Simulation summary

GLLB-SC gives Mo₄S₅Se₃ (space group No. 6) (biaxially strained by -2.4% in the (001) plane) a calculated band gap of 1.29 eV.

PBE+D3(BJ) gives Sn3S2Se4 (space group C2/m) a volume of 24.6 Å³ per atom.

DFT-PBEsol predicts that VMn2Hf (space group Fm-3m) has an elastic Debye temperature of 376.4 K.

DFT-PBE predicts that Ni3Si (space group Pm-3m) (on the lattice of Ni3Ge) has a bulk modulus of 156 GPa.

vdW-DF-C09 gives SrAuAs (space group No. 194) (biaxially strained by +1.5% in the (101̄0) plane) a calculated band gap of 0.00 eV.

SevenNet-l3i5 (machine-learned potential) gives FeNiO₂ (space group No. 12) (+0.5% strain applied along the [010] axis) (remark: doubtful: it relaxed to a cell whose proportions differ from the given one's by over 8%) a volume of 10.2 Å³ per atom.

DFT-PBE gives MgGa₂As₂ (space group No. 166) a density of states within about 0.2 eV of the Fermi level of 0.095 states/eV per atom.

DFT-PBEsol gives an ultrathin sheet of P₂Se₃ (in-plane uniaxial ε = +1%, ⊥ shortest lattice translation) an energy relative to the unstrained cell of 0.552 meV/atom and a uniaxial stress, positive in tension of 0.387 N/m.

DFT-r2SCAN predicts that ScTaO₂S₂ (space group No. 166) (remark: doubtful: the gap is so narrow that the bands may be inverted) has an electron effective mass of 1.31 electron masses.

DFT-PBEsol predicts that Li₃FeN₂ (space group No. 72) (at 12 GPa) has a calculated band gap of 0.00 eV.

Stillinger-Weber (force field) gives CdHgTe2 (space group P3m1) (P3m1 order with 25% unlike pairs) a volume of 33.8 Å³ per atom.

HSE06@PBE predicts that an ultrathin sheet of PbPS₃ has an ionization energy of 6.46 eV.

Stillinger-Weber (force field) gives Cd₃SSeTe (space group No. 8) (ordering with Cm symmetry, 57% of pairs unlike) an energy relative to the Cm order with 71% unlike pairs of 5.492 meV/atom.

DFT-PBEsol predicts that GaAlBP₃ (space group No. 156) has a lattice constant a of 3.628 Å, a lattice constant c of 9.101 Å, a density of 3.207 g/cm³ and a mean distance to the nearest neighbour of 2.163 Å.

DFT-PBEsol predicts that Ca₅As₃H (space group No. 193) (biaxially strained by +1% in the (0001) plane) has a strain normal to the (0001) plane of -0.599 %.

RPBE gives TiNbO₄ (space group No. 119) a calculated band gap of 0.00 eV.